First-principles data

Task: estimate the DFT (r2SCAN) result for the (001) surface plane of TiO2(B) (d_slab = 12.4 Å).
Answer: conduction band minimum below the vacuum level 4.3 eV
Experiment gives TiO2 (rutile, P42/mnm) an electron affinity of 4 eV (single crystal, vacuum-reduced n-type, derived using Au work function 4.9 eV, Au Schottky barrier height).

Q: What does DFT (PBE) give for PbSnSSe(11-20) (space group #160) (d_slab = 8.4 Å)?
A: The conduction band minimum below the vacuum level is 3.5 eV.

Q: What does DFT (PBE) give for the (110) surface of YAl2N3 (space group Cmc21) (15.0 Å film)?
A: The conduction band minimum below the vacuum level is 1.5 eV.

Task: estimate the r2SCAN+rVV10 result for a two-dimensional crystal of MoSSe (space group #164) (2L).
Answer: conduction band minimum below the vacuum level 4.7 eV

Task: estimate the DFT (LDA) result for the (010) surface of Zn3S2Se (space group Cc) (5.7 Å film).
Answer: conduction band minimum below the vacuum level 4.0 eV

Q: What does PBE+D3 give for SnSiO4(110) (space group #20) (d_slab = 5.1 Å)?
A: The conduction band minimum below the vacuum level is 5.8 eV.

Task: estimate the HSE06@PBE result for the (0001) surface of α-quartz SiO2 (space group P3221) (5.5 Å film).
Answer: conduction band minimum below the vacuum level 4.2 eV
When SiO2 (amorphous) is measured, the electron affinity is 0.9 eV (298 K).

Task: estimate the HSEsol result for a two-dimensional crystal of CdI2-type SnSe2 (3L).
Answer: conduction band minimum below the vacuum level 5.3 eV
Measurements on SnSe2 (P-3m1) find an electron affinity of 5.18 eV (n-type).

Task: estimate the DFT (PBEsol) result for a two-dimensional crystal of HfSSe (space group #156) (3L).
Answer: conduction band minimum below the vacuum level 5.2 eV

Q: What does DFT (r2SCAN) give for a sheet of CrBr2Cl?
A: The conduction band minimum below the vacuum level is 4.6 eV.

Task: estimate the revPBE+D3 result for a film with its surfaces parallel to the (110) planes of Si2N2O (thickness ≈ 14 Å).
Answer: conduction band minimum below the vacuum level 2.7 eV

Q: What does DFT (LDA) give for a two-dimensional crystal of Mo2SSe3 (space group #12) (layer number N = 1) (remark: doubtful)?
A: The conduction band minimum below the vacuum level is 4.2 eV.

Q: What does r2SCAN+D3(BJ) give for rock-salt NaH(110) (d_slab = 10.2 Å)?
A: The conduction band minimum below the vacuum level is 0.9 eV.

Q: What does HSE06@PBE give for zinc-blende BP(110) (d_slab = 9.6 Å)?
A: The conduction band minimum below the vacuum level is 4.8 eV.

Q: What does PBE0@PBE give for the (100) surface plane of byströmite (MgSb2O6) (d_slab = 9.5 Å)?
A: The conduction band minimum below the vacuum level is 5.7 eV.

Q: What does PBE+D3(BJ) give for LiF(110) (d_slab = 10.1 Å)?
A: The conduction band minimum below the vacuum level is 1.1 eV.
In experiments on LiF (Fm-3m), the electron affinity is 1 eV (nanostructure, 15 nm nanocrystalline film on Si(001), not epitaxial, (e).

Q: What does r2SCAN+rVV10 give for a two-dimensional crystal of Sb2Se3 (space group #62) (layer number N = 1)?
A: The conduction band minimum below the vacuum level is 4.3 eV.
In the lab, Sb2Se3 (Pnma) shows an electron affinity of 4.15 eV.

Q: What does DFT (PBEsol) give for a two-dimensional crystal of InGaSe2 (remark: doubtful)?
A: The conduction band minimum below the vacuum level is 4.2 eV.

Q: What does hybrid DFT (HSE06) give for a sheet of SnO (remark: doubtful: the cells may differ in a second way, such as a distortion that only some of them made, so their differences needn't come from the stated change)?
A: The conduction band minimum below the vacuum level is 2.2 eV.

Q: What does DFT (PBE) give for a two-dimensional crystal of PtTe2?
A: The conduction band minimum below the vacuum level is 4.0 eV.

Task: estimate the HSE06@PBE result for a sheet of CdCl2 (space group R-3m) (3 layers).
Answer: conduction band minimum below the vacuum level 4.0 eV

Q: What does DFT (PBE) give for the (110) surface of TiS2 (space group Pca21) (12.7 Å film)?
A: The conduction band minimum below the vacuum level is 4.9 eV.

Q: What does HSE06@PBE give for 3C-SiC(110) (9.3 Å slab, dangling bonds saturated with H)?
A: The conduction band minimum below the vacuum level is 2.7 eV.

Task: estimate the DFT (PBEsol) result for neutral antisite Hf on the Zr sublattice in a sheet of HfZrSnSe6 (36-site supercell).
Answer: conduction band minimum below the vacuum level 5.7 eV